Computed values

Task: estimate the rev-vdW-DF2//r²SCAN+rVV10 result for the reaction BuCCH → C6H10(HO)* (in which the surface's Si-O bond parts, with what it took from the surface in brackets; BuCCH = 1-hexyne) on amorphous SiO2 with 4.1 OH per nm² (1.45 nm² cell) (remark: r2SCAN+rVV10 missed its lab check on barriers; one patch of a glass that a learned potential made; the slab has a lower form).
Answer: activation barrier (from the adsorbed state) 2.31 eV and transition-state energy (relative to the separated reactants) 1.42 eV

Task: estimate the RPBE//r²SCAN+rVV10 result for the reaction SiH3Cl(g) → SiH2Cl* + H* (dissociative adsorption) at facing atoms of two dimer rows (bare Si and bare Si) on bare Si(001) slab with 2×1 surface periodicity (2.36 nm² cell) (remark: r2SCAN+rVV10 missed its lab check on barriers).
Answer: activation barrier (from the adsorbed state) 0.13 eV, transition-state energy (relative to the separated reactants) 0.31 eV, reverse barrier 1.40 eV and overall barrier (largest rise from any state to a later one) 0.31 eV

Task: estimate the RPBE//r²SCAN+rVV10 result for the reaction SnCl2(g) + H* → SnHCl2* (insertion in a surface bond) at a surface Ge atom next to Ge on Si(001)-2×1 with H termination (2.36 nm² cell) (remark: not checked against measurements).
Answer: activation barrier (from the adsorbed state) 1.24 eV, transition-state energy (relative to the separated reactants) 1.54 eV, reverse barrier 1.45 eV and overall barrier (largest rise from any state to a later one) 1.54 eV